Computed values

When O at the coincidence interface of Ru(0001) with O-terminated α-quartz SiO2(0001) (most stable site, one solute atom per 0.82 nm², matched at 13:4 surface cells, rotated by 13.9°, SiO2 strained by -0.9% and -0.9%) is calculated with r2SCAN meta-GGA (remark: an idealized interface, with no sites tried inside the SiO2), the nearest Ru neighbour distance from the O solute is 1.95 angstrom, the closest O-O separation at the solute atom is 2.53 angstrom, the Bader charge of the oxygen solute is -0.86 e and the V_Voronoi of the O solute is 13.5 Å³.